{"compound": "GeTe", "space_group": "R3m", "system": "polar rhombohedral structure, in biaxial tension in (10-10), equal strains in the plane, free along its normal", "method": "r²SCAN", "remark": "past the first instability in r2SCAN", "out-of-plane strain at 18% biaxial strain [%]": -11.8, "out-of-plane strain at 20% biaxial strain [%]": -13.3, "out-of-plane strain at 22% biaxial strain [%]": -14.8}
{"compound": "Ru", "space_group": "Fm-3m", "system": "in biaxial tension in (111), equal strains in the plane, free along its normal", "method": "r²SCAN", "remark": "run without spin, though a magnetic state lies lower at the highest stress; past the first instability in r2SCAN", "out-of-plane strain at 4% biaxial strain [%]": -1.8, "out-of-plane strain at 6% biaxial strain [%]": -2.7, "out-of-plane strain at 8% biaxial strain [%]": -3.6, "out-of-plane strain at 10% biaxial strain [%]": -4.7, "out-of-plane strain at 12% biaxial strain [%]": -5.8, "out-of-plane strain at 14% biaxial strain [%]": -7.2}
{"compound": "In2O3", "space_group": "Ia-3", "system": "bixbyite-type structure, in shear on (011) along [1-11], other stresses relaxed", "method": "r²SCAN", "normal strain εn across the shear plane at γ = 21% [%]": -0.6, "normal strain εn across the shear plane at γ = 24.5% [%]": -0.4, "normal strain εn across the shear plane at γ = 28% [%]": 0.1}
{"compound": "Pd2Si", "space_group": "P-62m", "system": "Fe2P-type structure, in shear on (01-10) along [0001], other stresses relaxed", "method": "r²SCAN", "remark": "past the first instability in r2SCAN", "normal strain εn across the shear plane at γ = 18.4% [%]": 6.5, "normal strain εn across the shear plane at γ = 19.2% [%]": 6.9, "normal strain εn across the shear plane at γ = 21% [%]": 7.1}